Computed values

We ran r2SCAN-D4//rev-vdW-DF2 on solid Hf(C8H13O3)4 (C8H13O3 has SMILES CC([O-])=CC(=O)OC(C)(C)C) (molecular crystal, space group I41/a, 2 formula units per primitive cell, hypothetical packing copied from the Zr analogue) (remark: the same calculation in rev-vdW-DF2 missed its lab check on differences between like compounds) and found that its electronic sublimation energy (no vibrational corrections) is 175.1 kJ/mol, its enthalpy of sublimation at 298 K is 170.8 kJ/mol and its van der Waals (D4) contribution to the static-lattice sublimation energy is 117.4 kJ/mol.

We ran PBE0-D4//rev-vdW-DF2 on the sublimation 1/2 Hf2(NMe2)8(s) → HfC8H24N4(g) (molecular crystal, SG C2/c, 2 f.u./primitive cell) (remark: the same calculation in rev-vdW-DF2 missed its lab check on differences between like compounds) and found that its electronic sublimation energy (no vibrational corrections) is 82.8 kJ/mol and its enthalpy of sublimation at 298 K is 76.0 kJ/mol.

When the sublimation Zn2(S2CNEt2)2(Et)2(s) → Zn2(S2CNEt2)2(Et)2(g) (molecular crystal, SG P21/c, 2 f.u./primitive cell) is calculated with r2SCAN-D4//rev-vdW-DF2 (remark: the same calculation in rev-vdW-DF2 missed its lab check on differences between like compounds), the electronic sublimation energy (no vibrational corrections) is 153.5 kJ/mol, the enthalpy of sublimation at 298 K is 150.6 kJ/mol and the van der Waals (D4) contribution to the static-lattice sublimation energy is 92.1 kJ/mol.

We ran PBE0-D4//rev-vdW-DF2 on the sublimation 1/2 Ga2(C6H14NO)2(Me)4(s) → GaC8H20NO(g) (C6H14NO has SMILES CNCC(C)(C)C[O-]) (molecular crystal, P21/c symmetry, primitive-cell Z = 2, hypothetical structure with the Al analogue as template) (remark: the same calculation in rev-vdW-DF2 missed its lab check on differences between like compounds) and found that its electronic sublimation energy (no vibrational corrections) is 100.5 kJ/mol and its ΔH_subl at 298 K (est., static energy less 2RT) is 95.5 kJ/mol.